First-principles data

When LaMgZn2Ge2 (P-3m1) is calculated with DFT (r2SCAN), the absorption cross section per unit volume of a small sphere in water from 400 to 700 nm is 12 μm²/μm³ and the absorption cross section per unit volume of a small sphere in water from 700 to 1350 nm is 5.6 μm²/μm³.
We ran r2SCAN+rVV10 on La3OsCl3 (P2_1/m) and found that its La-5d N(EF) per eV per La atom is 0.19, its La-4f N(EF) per eV per La atom is 0.016, its Os-5d N(EF) per eV per Os atom is 0.031 and its Cl-3p N(EF) per eV per Cl atom is 0.007.
We ran DFT (r2SCAN) on EuRh6Si4 (P-6m2) and found that its Im ε_inter at ħω = 0.5 eV is 41, its Im ε_inter at ħω = 0.75 eV is 39, its Im ε_inter at ħω = 1 eV is 33, its Im ε_inter at ħω = 1.25 eV is 29, its Im ε_inter at ħω = 1.5 eV is 24 and its Im ε_inter at ħω = 2 eV is 23.
When ScMgIn2 (Cmcm) is calculated with DFT (r2SCAN), the ρλ along the worst axis is 21.7 ×10⁻¹⁶ Ω m².